Relaxed structures from a DFT study of these cases:
- an inhibitor layer of butanethiol (bound by BuSH → C4H9S* + ½ H2) on bare Ru(10-10)
- a full inhibitor layer of butanethiol (bound by BuSH → C4H9S* + ½ H2) on bare Ru(10-10)

They can include metastable forms and reference structures, such as a clean host or a free molecule. Learned potentials proposed many of the starting structures, and made any amorphous part.

A slab (C20H45Ru64S5), relaxed in r2SCAN+rVV10 with the first 32 atoms held:
134
Lattice="10.788 0 0 -5.394 8.5036 0 0 0 27.5" pbc="T T F"
Ru 0 1.063 6
Ru 2.697 1.063 6
Ru 5.394 1.063 6
Ru 8.091 1.063 6
Ru -2.697 5.315 6
Ru 0 5.315 6
Ru 2.697 5.315 6
Ru 5.394 5.315 6
Ru -1.349 3.189 6.779
Ru 1.349 3.189 6.779
Ru 4.046 3.189 6.779
Ru 6.743 3.189 6.779
Ru -4.045 7.441 6.779
Ru -1.348 7.441 6.779
Ru 1.349 7.441 6.779
Ru 4.046 7.441 6.779
Ru 1.349 1.063 8.336
Ru 4.045 1.063 8.336
Ru 6.743 1.063 8.336
Ru 9.44 1.063 8.336
Ru -1.349 5.315 8.336
Ru 1.349 5.315 8.336
Ru 4.046 5.315 8.336
Ru 6.743 5.315 8.336
Ru 0 3.189 9.114
Ru 2.697 3.189 9.114
Ru 5.394 3.189 9.114
Ru 8.091 3.189 9.114
Ru -2.697 7.441 9.114
Ru 0 7.441 9.114
Ru 2.697 7.441 9.114
Ru 5.394 7.441 9.114
Ru -0.007 1.061 10.713
Ru 2.706 1.06 10.702
Ru 5.393 1.071 10.702
Ru 8.101 1.071 10.71
Ru -2.703 5.303 10.692
Ru 0.007 5.315 10.683
Ru 2.696 5.319 10.676
Ru 5.417 5.319 10.676
Ru 1.334 3.182 11.439
Ru 4.045 3.195 11.447
Ru 1.359 7.44 11.446
Ru -1.346 3.18 11.52
Ru 6.743 3.178 11.482
Ru -1.348 7.424 11.467
Ru 4.064 7.441 11.467
Ru -4.042 7.468 11.472
Ru 1.322 5.317 12.896
Ru 6.711 1.011 12.992
Ru 1.366 1.1 13.048
Ru 4.073 1.053 12.991
Ru -1.39 5.304 12.996
Ru 4.113 5.314 12.972
Ru 6.755 5.331 12.987
Ru 9.431 1.072 13.055
Ru 5.424 3.17 13.707
Ru 2.71 3.259 13.741
Ru -2.677 7.471 13.683
Ru 7.988 3.141 13.763
Ru -0.038 7.429 13.769
Ru 2.667 7.4 13.833
Ru 5.503 7.41 13.77
Ru -0.058 3.27 13.893
S 2.93 5.279 14.918
S 9.504 0.116 15.148
S -0.526 5.478 15.139
S 1.563 1.949 15.203
S 6.592 3.08 15.712
H -2.792 5.36 15.97
H 3.134 0.477 16.214
H 5.258 1.151 16.216
H 6.947 0.725 16.25
C -1.855 5.696 16.418
C 2.624 1.36 16.616
C 6.231 1.485 16.576
H 4.191 4.205 16.607
C 3.564 5.1 16.631
H -1.905 6.78 16.571
C 9.491 0.904 16.809
H -0.4 1.52 16.834
H 8.635 1.576 16.823
H 3.363 2.151 16.755
H 4.206 5.961 16.82
H 1.705 4.222 17.249
H -1.384 3.909 17.503
C 2.403 4.993 17.599
H 1.834 5.931 17.594
H 1.137 0.283 17.713
C -1.56 4.972 17.714
H 3.177 7.742 17.791
H 4.923 7.695 17.814
C 1.863 1.078 17.89
C 4.064 8.371 17.913
C 6.236 1.708 18.079
H 1.303 1.974 18.186
H -0.641 5.365 18.165
H 5.421 2.395 18.342
H 7.179 4.639 18.258
H 7.152 2.234 18.373
H -0.144 8.351 18.507
C -2.723 5.111 18.696
H 1.579 8.288 18.687
H -2.972 6.173 18.815
H -2.115 8.23 18.75
C 6.105 0.416 18.879
C 2.795 0.669 19.022
H 3.348 3.684 19.02
C 2.866 4.669 19.015
H 3.593 1.41 19.103
C 9.469 0.501 19.3
H 3.638 5.384 19.317
H -0.405 1.088 19.419
H 8.645 1.213 19.377
H 0.951 3.956 19.75
H -2.118 3.459 19.964
C 1.718 4.69 20.015
H 1.233 5.671 20.029
C -2.413 4.507 20.058
H 4.762 7.231 20.349
H -4.049 8.236 20.337
C 2.109 0.51 20.37
C 5.976 0.66 20.377
H 3.014 7.449 20.377
C 3.968 7.98 20.42
H -1.584 5.034 20.54
H 5.119 1.298 20.604
H 1.627 1.44 20.681
H 7.514 4.553 20.728
H 6.864 1.161 20.771
H 0.457 8.229 20.93
H 2.058 4.469 21.029
H 2.829 0.232 21.142
H 4.043 8.452 21.401

A slab (C20H45Ru64S5, net moment 0.1 μB), relaxed in r2SCAN+rVV10 with the first 32 atoms held:
134
Lattice="10.788 0 0 -5.394 8.5036 0 0 0 27.5" pbc="T T F"
Ru 0 1.063 6
Ru 2.697 1.063 6
Ru 5.394 1.063 6
Ru 8.091 1.063 6
Ru -2.697 5.315 6
Ru 0 5.315 6
Ru 2.697 5.315 6
Ru 5.394 5.315 6
Ru -1.349 3.189 6.779
Ru 1.349 3.189 6.779
Ru 4.046 3.189 6.779
Ru 6.743 3.189 6.779
Ru -4.045 7.441 6.779
Ru -1.348 7.441 6.779
Ru 1.349 7.441 6.779
Ru 4.046 7.441 6.779
Ru 1.349 1.063 8.336
Ru 4.045 1.063 8.336
Ru 6.743 1.063 8.336
Ru 9.44 1.063 8.336
Ru -1.349 5.315 8.336
Ru 1.349 5.315 8.336
Ru 4.046 5.315 8.336
Ru 6.743 5.315 8.336
Ru 0 3.189 9.114
Ru 2.697 3.189 9.114
Ru 5.394 3.189 9.114
Ru 8.091 3.189 9.114
Ru -2.697 7.441 9.114
Ru 0 7.441 9.114
Ru 2.697 7.441 9.114
Ru 5.394 7.441 9.114
Ru -0.007 1.061 10.713
Ru 2.706 1.061 10.701
Ru 5.392 1.07 10.699
Ru 8.101 1.07 10.709
Ru -2.703 5.302 10.69
Ru 0.007 5.316 10.682
Ru 2.696 5.319 10.676
Ru 5.416 5.319 10.674
Ru 1.333 3.182 11.442
Ru 4.046 3.195 11.448
Ru 1.359 7.441 11.445
Ru -1.345 3.18 11.521
Ru 6.744 3.179 11.482
Ru -1.348 7.425 11.466
Ru 4.064 7.441 11.468
Ru -4.041 7.465 11.471
Ru 1.323 5.319 12.895
Ru 6.713 1.012 12.989
Ru 1.369 1.098 13.046
Ru 4.075 1.055 12.985
Ru -1.388 5.305 12.995
Ru 4.11 5.315 12.972
Ru 6.754 5.328 12.984
Ru 9.432 1.071 13.054
Ru 5.426 3.172 13.708
Ru 2.708 3.26 13.74
Ru -2.678 7.469 13.687
Ru 7.991 3.146 13.762
Ru -0.036 7.43 13.768
Ru 2.669 7.401 13.834
Ru 5.499 7.407 13.767
Ru -0.052 3.269 13.884
S 2.934 5.278 14.921
S 9.508 0.12 15.147
S -0.529 5.48 15.137
S 1.57 1.942 15.203
S 6.597 3.044 15.714
H -2.79 5.36 15.984
H 3.17 0.487 16.199
H 6.979 0.691 16.237
H 5.285 1.085 16.178
C -1.848 5.685 16.43
C 2.645 1.357 16.609
C 6.245 1.435 16.557
H 4.219 4.205 16.593
C 3.589 5.097 16.626
H -1.894 6.766 16.603
C 9.504 0.907 16.809
H -0.385 1.521 16.83
H 8.65 1.581 16.829
H 3.371 2.16 16.756
H 4.23 5.96 16.81
H 1.73 4.221 17.246
H -1.393 3.877 17.49
C 2.438 4.978 17.606
H 1.875 5.92 17.628
H 1.179 0.238 17.687
C -1.544 4.941 17.713
H 3.2 7.735 17.782
H 4.944 7.704 17.812
C 1.883 1.049 17.877
C 4.08 8.371 17.91
C 6.227 1.644 18.062
H 1.299 1.929 18.174
H -0.61 5.311 18.152
H 5.397 2.314 18.321
H 7.197 4.647 18.281
H 7.13 2.182 18.372
H -0.135 8.272 18.479
C -2.69 5.095 18.713
H -2.082 8.222 18.747
H 1.59 8.226 18.651
H -2.912 6.161 18.846
C 6.11 0.343 18.851
C 2.813 0.654 19.015
H 3.39 3.629 18.98
C 2.912 4.615 19.008
H 3.601 1.405 19.103
C 9.472 0.495 19.3
H 3.689 5.319 19.326
H -0.411 1.095 19.424
H 8.637 1.194 19.378
H 0.991 3.901 19.722
H -2.124 3.41 19.956
C 1.771 4.609 20.017
C -2.376 4.468 20.065
H 1.303 5.596 20.08
H 4.786 7.229 20.338
H -4.028 8.201 20.318
C 2.12 0.485 20.358
C 5.985 0.574 20.352
H 3.035 7.421 20.36
C 3.982 7.965 20.412
H -1.52 4.959 20.536
H 5.122 1.199 20.589
H 6.869 1.083 20.744
H 1.622 1.408 20.666
H 7.564 4.54 20.749
H 0.481 8.138 20.899
H 2.115 4.336 21.017
H 2.837 0.216 21.136
H 4.046 8.43 21.397
